DFT results

C34H32N4O8Zn2 in P-1 was studied in DFT-HSE06, where its computed E_gap equals 4.21 eV.